1. short-circuited W(110)/Pca2_1-Hf0.5Zr0.5O2(001)/W(110) heterostructure, 8 cation planes thick, ordered alloy, bcc W strained to fit the film, abrupt single-domain model, polarization counted from cubic fluorite, with Mg in place of all the outermost cations and 1 O removed for each outermost cation at its top interface, polarized toward the top interface, at the interface that the polarization points away from: r2SCAN+rVV10 (remark: not checked against measurements; the film became distorted at an interface) O(film)–W(electrode) contacts per unit interface area 18.9 per nm², shortest O(film)–W(electrode) distance 2.06 Å, avg. contact length, film O to electrode W 2.17 Å, Zr(film)–W(electrode) contacts per unit interface area 13.9 per nm², shortest Zr(film)–W(electrode) distance 2.95 Å, avg. contact length, film Zr to electrode W 3.42 Å